Within MS0, CsKIn2Cl6 (R3) (remark: doubtful: the cell and its end members may not have kept one structure) is found to have an enthalpy of mixing ΔH_mix from the R3 end members KInCl3 and CsInCl3 of 6.325 meV per atom.